Calculated properties

DFT (PBEsol) run on HfTi2WSi8 [Pm], neutral Si vacancy (site 3 of 8), 24-atom cell finished: near-Fermi-level density of states (DOS, window half-width ≈ 0.4 eV) = 0.307 states/eV per atom
SCAN run on ordered Hf0.75Ti0.25N [I4/mmm], neutral vacancy on the Ti sublattice (V_Ti), supercell size: 32 atoms finished: near-Fermi-level density of states (DOS, window half-width ≈ 0.4 eV) = 0.308 states/eV per atom